Simulation summary

DFT-r2SCAN gives ScHfAu4 (P4/mmm) a density of states at the Fermi energy including spin-orbit interaction of 0.21 per eV per atom.